Calculations on the reaction Ir(C2H4)2(Cp)* → Ir(cyclo[CCHCHCHCH])(C2H4)2* + H* on Ir(100) with harmonic transition-state theory on r2SCAN+rVV10//rev-vdW-DF2 (remark: the same calculation in rev-vdW-DF2 missed its lab check on barriers) yield a log10 of the forward rate constant in s⁻¹ at 200 °C of 8.5, a log10 of the forward rate constant in s⁻¹ at 300 °C of 9.2, a log10 of the forward rate constant in s⁻¹ at 400 °C of 9.7 and a reactive sticking coefficient at 300 °C (log10) of 0.0.